First-principles data

According to r²SCAN, Ca2ScOsO6 (P2_1/c, No. 14) has a ρ_calc of 5.73 g/cm^3, a decomposition energy ΔE_d (compound minus competing phases) of -36 meV per atom and an atomization energy per atom of 6.12 eV per atom.